Calculations on In0.0625Al0.9375N/AlN on GaN(0001) with HSE06 + SOC yield an electron barrier from the first layer into the second of 0.409 eV, a theoretical first layer's gap of 4.72 eV and a theoretical second layer's gap of 5.08 eV.

With HSE06 + SOC, we obtain for a GaAs0.3125Sb0.6875/AlAs heterostructure, pseudomorphic on In0.21Al0.79As(110) an electron barrier from the first layer into the second of 0.0859 eV, a hole barrier from the first layer into the second of 1.38 eV, a theoretical first layer's gap of 0.459 eV and a theoretical second layer's gap of 1.93 eV.

With HSE06 + SOC, we obtain for an In0.3125Al0.6875As0.375Sb0.625/In0.375Al0.625As0.4375Sb0.5625 heterostructure, pseudomorphic on InP(001) an electron barrier from the first layer into the second of -0.0272 eV, a hole barrier from the first layer into the second of 0.0976 eV, a theoretical first layer's gap of 1.17 eV and a theoretical second layer's gap of 1.24 eV.

With HSE06 + SOC, we obtain for an In0.5625Ga0.4375As/In0.375Al0.625As0.75P0.25 heterostructure, pseudomorphic on InP(001) an electron barrier from the first layer into the second of 0.814 eV, a hole barrier from the first layer into the second of 0.336 eV, a theoretical first layer's gap of 0.601 eV and a theoretical second layer's gap of 1.75 eV.

Calculations on an InAs/In0.3125Al0.6875As0.4375Sb0.5625 heterostructure, pseudomorphic on In0.3125Al0.6875As0.4375Sb0.5625(001) with HSE06 + SOC yield an electron barrier from the first layer into the second of 1.14 eV, a hole barrier from the first layer into the second of -0.104 eV, a theoretical first layer's gap of 0.302 eV and a theoretical second layer's gap of 1.34 eV.

Calculations on a Zn0.3125Cd0.6875Se/MgSe0.875Te0.125 heterostructure, pseudomorphic on InP(001) with HSE06 + SOC yield an electron barrier from the first layer into the second of 1.06 eV, a hole barrier from the first layer into the second of 0.423 eV, a theoretical first layer's gap of 1.56 eV and a theoretical second layer's gap of 3.04 eV.

With HSE06 + SOC, we obtain for a Zn0.5Cd0.5Te/Zn0.375Mg0.625Te heterostructure, pseudomorphic on Zn0.5Cd0.5Te(001) an electron barrier from the first layer into the second of 0.495 eV, a hole barrier from the first layer into the second of 0.442 eV, a theoretical first layer's gap of 1.56 eV and a theoretical second layer's gap of 2.49 eV.

With HSE06 + SOC, we obtain for an In0.375Ga0.625As0.3125P0.6875/AlAs0.3125P0.6875 heterostructure, pseudomorphic on GaAs(001) an electron barrier from the first layer into the second of -0.237 eV, a hole barrier from the first layer into the second of 0.506 eV, a theoretical first layer's gap of 1.61 eV and a theoretical second layer's gap of 1.88 eV.

With HSE06 + SOC, we obtain for In0.625Al0.0625Ga0.3125As/AlAs0.9375Sb0.0625 on InP(001) an electron barrier from the first layer into the second of 0.633 eV, a hole barrier from the first layer into the second of 0.296 eV, a theoretical first layer's gap of 0.630 eV and a theoretical second layer's gap of 1.56 eV.

With a dielectric-dependent hybrid + SOC, we obtain for SrTiO3/NaSbO3 on CaTiO3(001) (remark: this method failed a lab check: barrier for electrons) an electron barrier from the first layer into the second of -0.921 eV.

Calculations on a NaSbO3/PbTiO3 heterostructure, pseudomorphic on LaAl0.5Ga0.5O3(001) with a dielectric-dependent hybrid + SOC (remark: this method failed a lab check: barrier for electrons) yield an electron barrier from the first layer into the second of 0.781 eV.

Calculations on AgNbO3/CaSnO3 on KTa0.25Nb0.75O3(001) with a dielectric-dependent hybrid + SOC (remark: this method failed a lab check: barrier for electrons) yield an electron barrier from the first layer into the second of 1.05 eV.

With HSE06 + SOC, we obtain for a Si0.1875Ge0.8125/Si0.375Ge0.5Sn0.125 heterostructure, pseudomorphic on Si0.5Ge0.5(001) an electron barrier from the first layer into the second of -0.147 eV, a hole barrier from the first layer into the second of -0.0891 eV, a theoretical first layer's gap of 0.812 eV and a theoretical second layer's gap of 0.576 eV.

With HSE06 + SOC, we obtain for a CdSe/Zn0.5Mg0.5Te heterostructure, pseudomorphic on ZnTe(001) an electron barrier from the first layer into the second of 1.61 eV, a hole barrier from the first layer into the second of -0.570 eV, a theoretical first layer's gap of 1.38 eV and a theoretical second layer's gap of 2.42 eV.